{"compound": "Ta3Mo8", "space_group": "C2/m, #12", "method": "r2SCAN", "atomic volume [Å3/atom]": 16.2}
{"compound": "YGa3Al2", "space_group": "C2/c, #15", "method": "r2SCAN", "CIE L*": 86, "CIE 1976 a* coordinate": 0.00, "b*": 0.00, "C*": 1}
{"compound": "CsLiZnS2", "space_group": "I-4m2, #119", "method": "r²SCAN shifted to the HSE06 gap", "threshold energy for direct absorption of 1 per micrometer [eV]": 3.78, "calculated absorption onset relative to the band gap [eV]": 0.03, "threshold energy for direct absorption of 10 per micrometer [eV]": 4.38, "α_dir(589 nm) [per μm]": 0.00, "η_max of an ideal 0.5 μm thick solar cell (direct transitions only) [%]": 0.3}
{"compound": "SrLa2As3", "space_group": "P-3m1", "method": "r²SCAN+rVV10", "wavelength of the reflectance dip [nm]": 550, "reflectivity at the dip [%]": 21}
{"compound": "Cs2BiWO4(PO4)", "space_group": "Ibca, #73", "method": "r2SCAN", "formation enthalpy [eV per atom]": -2.26}
{"compound": "C14H20N2O3S", "space_group": "P-1, #2", "method": "r²SCAN + spin-orbit coupling", "spin-orbit-induced spin splitting in the valence band [meV]": 0.00, "coefficient α of the SOC-induced valence-band spin splitting [eV Å]": 0.00, "conduction-band spin splitting Δc [meV]": 0.00, "conduction-band spin-splitting coefficient α [eV Å]": 0.00}
{"compound": "V3Mn", "space_group": "Cmcm, #63", "method": "r2SCAN", "interband imaginary permittivity ε″ at 0.5 eV": 74, "interband imaginary permittivity ε″ at 0.75 eV": 57, "interband imaginary permittivity ε″ at 1 eV": 37, "interband imaginary permittivity ε″ at 1.25 eV": 26, "interband imaginary permittivity ε″ at 1.5 eV": 26, "interband imaginary permittivity ε″ at 2 eV": 25}
{"compound": "LaSi5", "space_group": "C2/m, #12", "method": "r2SCAN", "shear modulus [GPa]": 35.9, "modulus of elasticity in tension [GPa]": 89.9, "Poisson's ratio σ": 0.25, "density [g cm⁻³]": 3.69, "bulk modulus of elasticity [GPa]": 54.8, "universal anisotropy factor AU": 1.8}
{"compound": "Sc4OsCu2Ga", "space_group": "R-3m, #166", "method": "r2SCAN", "Drude plasma frequency [eV]": 3.91, "rms Fermi velocity ⟨v_F²⟩^(1/2) [×10⁵ m/s]": 4.36, "interconnect figure of merit ρλ [×10⁻¹⁶ Ω m²]": 14.7, "plasma frequency along the direction where it is lowest [eV]": 3.46, "maximum Drude plasma frequency [eV]": 4.11, "ρ0λ along the best axis [×10⁻¹⁶ Ω m²]": 13.4}
{"compound": "Ca2PdZn", "space_group": "P4/mmm, #123", "method": "r2SCAN", "interband imaginary permittivity ε″ at 0.5 eV": 15, "interband imaginary permittivity ε″ at 0.75 eV": 9.5, "interband imaginary permittivity ε″ at 1 eV": 16, "interband imaginary permittivity ε″ at 1.25 eV": 14, "interband imaginary permittivity ε″ at 1.5 eV": 14, "interband imaginary permittivity ε″ at 2 eV": 7.1}
{"compound": "Lu3AlO6", "space_group": "R-3, #148", "method": "r2SCAN", "O 2p orbital occupancy per atom": 5.0, "VBM-referenced center of mass of the occupied O 2p partial DOS [eV]": -2.15}
{"compound": "Ta2MnB2", "space_group": "Immm, #71", "method": "r2SCAN", "Ta 5d orbital occupancy per atom": 4.0, "DOS-weighted average of E − EF over occupied Ta 5d states [eV]": -3.00, "Mn 3d orbital occupancy per atom": 5.7, "DOS-weighted average of E − EF over occupied Mn 3d states [eV]": -2.48, "B 2p orbital occupancy per atom": 2.6, "DOS-weighted average of E − EF over occupied B 2p states [eV]": -4.10}
{"compound": "Pt5Cu3", "space_group": "Cmmm", "method": "r2SCAN", "interband imaginary permittivity ε″ at 0.5 eV": 172, "interband imaginary permittivity ε″ at 0.75 eV": 74, "interband imaginary permittivity ε″ at 1 eV": 44, "interband imaginary permittivity ε″ at 1.25 eV": 34, "interband imaginary permittivity ε″ at 1.5 eV": 28, "interband imaginary permittivity ε″ at 2 eV": 19}
{"compound": "CoNi2Bi2S2", "space_group": "C2/m", "method": "r2SCAN", "Co 3d orbital occupancy per atom": 7.8, "DOS-weighted average of E − EF over occupied Co 3d states [eV]": -2.21, "Ni 3d orbital occupancy per atom": 8.8, "DOS-weighted average of E − EF over occupied Ni 3d states [eV]": -2.32, "Bi 6s orbital occupancy per atom": 1.9, "DOS-weighted average of E − EF over occupied Bi 6s states [eV]": -11.41}
{"compound": "Li4Sm3DyTe8", "space_group": "R-3m", "method": "HSE06", "remark": "4f levels left out", "calculated electronic band gap [eV]": 1.40}
{"compound": "TmNiGe3", "space_group": "Cmmm", "method": "r2SCAN", "real part of the dielectric function at 633 nm": 1.7, "Im(ε) at 633 nm": 22}